DFT results

GaAlAs2 (space group Pmc21) / PBEsol / density: 4.499 g/cc / ⟨dNN⟩: 2.450 Å / a-axis lattice constant: 3.999 Å / lattice parameter b: 6.917 Å / c-axis length: 6.579 Å / mean distance between the arsenic site and the 4 closest atoms: 2.454 Å
Pt3Se4Te2 (space group #156), ε_biax = +2% in the (0001) plane / r2SCAN+rVV10 / electronic density of states near the Fermi level (within about 0.2 eV): 0.294 states/eV per atom
In3NP2 (space group #156) / PET-MAD-S 1.6 (machine-learned potential) / bulk modulus B0: 80 GPa
Mn3Co6Ga2Si (space group #164) / MACE-MPA-0 (machine-learned potential) / C44: 85.42 GPa
AgSbO2 (space group C2/m) / TPSS / effective mass of electrons: 0.72 m_0
YCo3 (space group R-3m), -1.6% biaxial strain in the (0001) plane / PBEsol / a-axis lattice constant: 4.808 Å / c-axis length: 24.34 Å / density: 8.148 g/cc / ⟨dNN⟩: 2.500 Å / smallest first-neighbour distance of yttrium: 2.776 Å / longest center-to-vertex distance in the Y coordination polyhedron: 3.393 Å [experimental value: unstrained YCo3 (PuNi3 type, R-3m): a = 5.005, c = 24.27 Å]
Cr3SnN (space group #166), (11-20) plane strained biaxially by -3%, remaining dimensions unchanged / PBE / ⟨dNN⟩: 2.091 Å / smallest first-neighbour distance of chromium: 1.919 Å / longest center-to-vertex distance in the Cr coordination polyhedron: 1.949 Å
SrFeCO2 (space group #123), [001] axis strained uniaxially by +1.5% / PBE / a-axis lattice constant: 4.036 Å / c-axis length: 3.703 Å / density: 5.162 g/cc / ⟨dNN⟩: 2.095 Å / smallest first-neighbour distance of strontium: 2.738 Å / longest center-to-vertex distance in the Sr coordination polyhedron: 2.854 Å
ZrGeSi2O8 (space group #12) / GLLB-SC / calculated direct band gap: 5.883 eV
PbSnCl6 (space group #146) / PBE+D3(BJ) / minimum optical phonon frequency ω_min at the Γ point (imaginary modes negative): 37.90 cm^-1 / direction-averaged optical dielectric constant: 3.590 / long-wavelength refractive index n∞ averaged over polarisation directions: 1.895
KBa4P3O (space group #140) / PBE / bulk modulus B0: 30 GPa
ZrSSe (space group #187) / optB88-vdW (remark: doubtful) / electronic density of states near the Fermi level (within about 0.2 eV): 0.190 states/eV per atom